{"formula": "polar orthorhombic (Pca21) ZrO2 with Y on 3.12% of the cation sites and H on 1.56% of the anion sites", "case": "stress-free, one quasi-random Zr31YO63H cell, uniform polarization reversal with oxygen crossing the cation planes, through Pbcm", "xc": "DFT (LDA)", "remark": "not checked against measurements", "switching barrier [meV per formula unit]": 129.4, "energy of the reversed state relative to the start, with the dopants left in place [meV per formula unit]": -0.1, "spontaneous polarization (half the charge switched along c) [μC/cm²]": 65.8}
{"formula": "cubic Y₂O₃", "sg": "Ia-3", "case": "Zr_Y-Oᵢ complex, C1 geometry, q = -1", "xc": "RPBE at r²SCAN's lattice", "bond length O-Zr (at the defect) [Å]": 2.066}
{"formula": "baddeleyite-type HfO₂", "case": "Pd_Hf center, charge -3, spin 1/2, about C1 symmetry, nucleus: Hf with 7 O at 1.95 to 2.29 Å, 3.67 Å from the atom with the most spin", "xc": "DD-PBE0 on HSE06 geometries", "net spin on the atom (in its Voronoi cell) [electrons]": 0.007}
{"formula": "a-CaMgSi₂O₆", "case": "reaction Si-O + HF → Si-F + H-O of one molecule with one Si-O bond, for cleavage of one typical Si–O bond of length 1.67 Å, Si center bound to 4 O, departing O bound to 2 Si and 1 Ca, angles at O of 88° and 111° to the bond", "xc": "rev-vdW-DF2 on r²SCAN+rVV10 geometries", "remark": "barely checked against measurements; a learned potential made the glass; other bonds change too; probably about 0.2 eV too low, to judge by coupled cluster on molecules; the search is unsure in glasses with a metal; includes the molecule's move from another atom, where it may react more easily", "activation barrier (from the molecule's lowest state beside the bond) [eV]": 1.07}
{"formula": "reaction Cu(acac)2* → Cu(acac)* + acac* on Al-terminated θ-CuAl2(001) precovered with 1.6 acac per nm²", "case": "1.83 nm² cell, acac: acetylacetonate", "xc": "optB88-vdW//rev-vdW-DF2", "remark": "the same calculation in rev-vdW-DF2 missed its lab check on clean surfaces' barriers; the saddle has no imaginary mode on a rigid slab; the surface itself rearranges; the layer rearranges into a higher form than its reference, and a lower one may exist; the saddle is mainly another motion than the bond's breaking", "energy of the transition state relative to the gas-phase reactant [eV]": -4.37}
{"formula": "reaction Ti(CH3)Cl3* → TiCl3* + CH3* on Si-terminated C54-TiSi2(111) precovered with 8.8 CH3 per nm²", "case": "lateral cell area: 1.36 nm²", "xc": "optB88-vdW//rev-vdW-DF2", "remark": "the same calculation in rev-vdW-DF2 missed its lab check on clean surfaces' barriers; the surface itself rearranges; the layer rearranges into a higher form than its reference, and a lower one may exist; may include a further rebuilding of the surface; only an estimate, as no saddle converged; it binds differently on the clean surface", "energy of the transition state less that on the clean surface, both relative to the gas [eV]": 2.81}
{"formula": "monoclinic Ga₂O₃", "case": "Li_Ga center, charge -1, spin 1/2, on the Ga site with 4 O at a mean 1.84 Å, about Cs symmetry, nucleus: Ga with 4 O at 1.83 to 1.86 Å, 4.27 Å from the atom with the most spin", "xc": "DD-PBE0 on HSE06 geometries", "quadrupole coupling eQVzz/h of ⁶⁹Ga [MHz]": 15.8, "net spin on the atom (in its Voronoi cell) [electrons]": 0.000}
{"formula": "one bromine atom on free-standing monolayer hexagonal BN with a four-atom pore made by removing one B and its three neighbours", "xc": "r²SCAN+rVV10", "remark": "r2SCAN+rVV10 missed the one such barrier measured; bonds of the sheet break open", "barrier to pass through the sheet from where it lands [eV]": 1.54, "energy relative to the free atom (at the transition state for passing through) [eV]": -0.23, "energy relative to ½ Br2 (at the transition state for passing through) [eV]": 0.92, "energy relative to an adatom on the pristine sheet (at the transition state for passing through) [eV]": 0.29}
{"formula": "bare (0001) surface of α-Al₂O₃", "case": "surface Al atom (bonded to 3 O, and to Cl of the adsorbate; 0.3 Å above the adsorbate-free surface's top heavy atom; one of 3 alike) beside reacted WCl6 (split into Cl5OW (with O from the slab, on Al) and Cl (on Al)), adsorbed at a surface density of 0.73 × 10¹⁴ per cm²", "xc": "r²SCAN ΔSCF on r²SCAN+rVV10 geometries", "remark": "its lab check passed, but had no case like this; its calibration, in a metal, may not carry over; other products may be lower", "core-level Al 2p3/2 binding energy (from the vacuum level of the adsorbate-free surface, calibrated to one measured line) [eV]": 78.60}
{"formula": "ScF₃(100), fivefold site", "case": "ligand transfer F* + SnCl4 → Cl* + SnFCl3, which hands Cl to a top Sc atom (originally bonded to 5 F), A = 1.62 nm² per surface cell", "xc": "ωB97M-V//r²SCAN+rVV10", "remark": "r2SCAN+rVV10 missed its lab check on barriers; no saddle was found", "activation barrier (from the adsorbed state) [eV]": 1.99, "overall barrier (largest rise from any state to a later one, desorption included) [eV]": 1.99}
{"formula": "hydroxylated w-ZnO(0001) with a bridging OH coverage of 5.6 nm⁻²", "case": "C atom (bonded to 2 H, C and S) of intact adsorbed EtSH, adsorbed at a surface density of 0.92 × 10¹⁴ per cm²", "xc": "PBEsol ΔSCF on r²SCAN+rVV10 geometries", "remark": "not checked against measurements; the slab has an unscreened polarization field; at best metastable, as a reacted form is lower; a bond of the surface opens", "core-level C 1s binding-energy shift (relative to C bonded to 2 H, C and S in gaseous EtSH) [eV]": -2.22}
{"formula": "non-crystalline In–Ga–Zn oxide with [In]:[Ga]:[Zn] = 2:1:3", "case": "Ga atom (bonded to 4 O; 3.03 Å from the defect) at an O vacancy (charge 0; the missing O was bonded to 2 In and 1 Zn; nearest metals Zn at 1.3 Å, In at 2.1 Å, In at 2.2 Å, Ga at 2.9 Å and Ga at 3.0 Å)", "xc": "DFT (r2SCAN)", "remark": "not checked against measurements; a learned potential made the glass; with the core hole its sign may differ", "initial-state Ga 1s binding-energy shift (relative to its element's mean in the defect-free film) [eV]": 0.24, "initial-state Ga 1s binding-energy shift (relative to the same atom without the defect) [eV]": -0.04}
{"formula": "alpha-quartz SiO₂", "sg": "P3₂21", "case": "F_O-Zr_Si complex, minimum-energy configuration at every charge state", "xc": "hybrid DFT (HSE06)", "remark": "not checked against measurements", "relaxation volume (charge -1, Fermi level at the valence band top) [Å³]": 32.5, "relaxation volume (charge -1, Fermi level at the conduction band bottom) [Å³]": 15.7, "slope of the formation energy with tensile biaxial strain in the (001) plane (charge -1, Fermi level at the valence band top) [meV/%]": -128, "slope of the formation energy with tensile strain under uniaxial stress along [100] (charge -1, Fermi level at the valence band top, minimum over orientations) [meV/%]": -111, "slope of the formation energy with tensile strain under uniaxial stress along [100] (charge -1, Fermi level at the valence band top, maximum over orientations) [meV/%]": -9}
{"formula": "reaction Ru(cod)(CO)3* → Ru(cyclo[CCH2CH2CHCHCH2CH2CH])(CO)3* + H* on Ru(0001) precovered with 7.5 NH per nm²", "case": "1.59 nm² cell, cod: 1,5-cyclooctadiene", "xc": "r²SCAN+rVV10//rev-vdW-DF2", "remark": "the same calculation in rev-vdW-DF2 missed its lab check on clean surfaces' barriers; it may split as it lands; the layer has a lower arrangement that the search missed; the barrier may be too high, as the path starts above the reactants' lowest state; the saddle has no imaginary mode on a rigid slab", "activation barrier from the adsorbed reactant [eV]": 1.06}
{"formula": "tetragonal Nb₄N₃", "sg": "I4/mmm", "case": "Si hopping between interstitial positions", "xc": "optB86b-vdW on r²SCAN geometries", "remark": "not checked against measurements", "migration barrier (within the (001) plane) [eV]": 3.53, "upper bound on the migration barrier (in all three dimensions) [eV]": 3.97, "solution energy at the highest saddle (against bulk Si) [eV]": 6.42}
{"formula": "orthorhombic HfAu₃", "sg": "Pmmn", "case": "a < b setting", "xc": "TASK", "remark": "not checked against measurements", "ballistic conductance per area (across the (111) plane) [×10¹⁵ S/m²]": 0.523, "ballistic conductance per area (mean over all planes) [×10¹⁵ S/m²]": 0.539}
{"formula": "the reaction Ni(Me-amd)2* + H* → Ni(Me-amd)* + HMe-amd* on Ni(111)", "case": "HMe-amd: N,N'-dimethylacetamidine, Me-amd: N,N'-dimethylacetamidinate", "xc": "rev-vdW-DF2", "remark": "this method puts whole depositions too far uphill", "reaction energy (each species adsorbed separately) [eV]": 0.55}
{"formula": "gas-phase dissociation NbPhF4 → NbPhF3 + F", "xc": "PBE0-D3(BJ)//ωB97X-D3(BJ)", "remark": "not checked against measurements", "bond dissociation energy at 0 K [eV]": 5.24}
{"formula": "β-Si3N4(10-10) with 4.5 NH2 and 4.5 NH per nm², after replacing 1.5 NH2 per nm² by Br", "case": "1.32 nm² cell", "xc": "r²SCAN+rVV10", "number of broken back bonds in the cell": 0}
{"formula": "ZrB2", "sg": "P6/mmm", "case": "Au on Zr's site", "xc": "RPBE on r²SCAN geometries", "remark": "not checked against measurements; may not be converged with the cell's size", "solution energy (against bulk Au and bulk Zr) [eV]": 6.37}
{"formula": "hexagonal Ti₂AlN", "sg": "P6₃/mmc", "case": "vanadium hopping between interstitial positions", "xc": "optB86b-vdW on r²SCAN geometries", "remark": "not checked against measurements", "migration barrier (within the (001) plane) [eV]": 0.39, "upper bound on the migration barrier (in all three dimensions) [eV]": 5.24, "solution energy at the highest saddle (against bulk V) [eV]": 3.56}
{"formula": "amorphous In-Ga-Zn oxide (In:Ga:Zn = 10:1:1)", "case": "metal with a share of the trapped electrons at an O vacancy holding one H (charge -1; with two electrons trapped on metals)", "xc": "LAK on r²SCAN geometries", "remark": "such values missed their lab check; a learned potential made the glass; most sites may ionize in a larger cell; some sites aren't minima in HSE06; some sites include a lasting rearrangement of the glass; most sites are probably less stable than at charge +1", "size of the quadrupole coupling C_Q of ⁷¹Ga (mean over 7 sites where that is Ga) [MHz]": 21.3, "size of the quadrupole coupling C_Q of ⁷¹Ga (lowest of 7 sites where that is Ga) [MHz]": 12.6, "size of the quadrupole coupling C_Q of ⁷¹Ga (highest of 7 sites where that is Ga) [MHz]": 53.3, "scatter (1σ) of the size of the quadrupole coupling C_Q of ⁷¹Ga (over 7 sites where that is Ga) [MHz]": 14.4}
{"formula": "monoclinic ZrO₂", "sg": "P2₁/c", "case": "N_O-Sc_Zr complex, charge +1, spin 1/2, on the O site with 3 Zr at a mean 2.09 Å, about C1 symmetry, nucleus: Zr with 7 O at 2.08 to 2.28 Å, 3.14 Å from the atom with the most spin", "xc": "PBEsol on HSE06 geometries", "remark": "the isotropic part lacks core polarization", "axial ⁹¹Zr hyperfine coupling b (A∥ = a + 2b) [MHz]": -2.24}
{"formula": "ferroelectric Pca2_1 HfO₂(001) film sandwiched between W(110) electrodes under short-circuit conditions", "case": "8 cation planes thick, bcc W strained to fit the film, abrupt single-domain model, polarization counted from cubic fluorite, polarized from bottom to top, with one O moved from the film's outermost layer into the electrode at the bottom interface, one per 79 Å², neutral cell, planes counted from the interface that the polarization points away from", "xc": "r²SCAN+rVV10", "remark": "not checked against measurements", "mean cation Bader charge in cation plane 1 [e]": 2.38, "mean cation Bader charge in cation plane 2 [e]": 2.65, "mean cation Bader charge in cation plane 3 [e]": 2.65, "mean cation Bader charge in cation plane 4 [e]": 2.65, "mean cation Bader charge in cation plane 5 [e]": 2.65, "mean cation Bader charge in cation plane 6 [e]": 2.66}